Crystal  System  Method  Remark  Diffusion activation energy Q = E_f + Em along [010], stoichiometric crystal at 300 °C [eV]  Diffusion activation energy normal to [010], including the defect formation energy, for the stoichiometric crystal at 300 °C [eV]
vacant Si site on the (103) surface of C11b-phase MoSi2 with mixed Mo/Si termination  ideal truncation of the bulk crystal  DFT (PBEsol)  the same calculation in r2SCAN missed its lab check on pure metals' adatoms; this ideal face wouldn't be stable in equilibrium; may not be converged with the cell's size  2.50  3.36